Simulation summary

According to DFT-PBEsol, CdMg<sub>2</sub>Sr (Fm-3m) has a density of 4.08 g/cm³ and a states at Fermi level of 0.36 per eV per atom.
At the r²SCAN, for the best-conducting or the mean polarisation level, MgPdAl (P-62m) shows an energy of the lowest plasmon for the best-conducting or the mean polarisation of 14.84 eV.